DFT results

With HSE12, we obtain for InMn4NiSe8 [F-43m] (remark: doubtful) a calculated electronic band gap of 0.0 eV.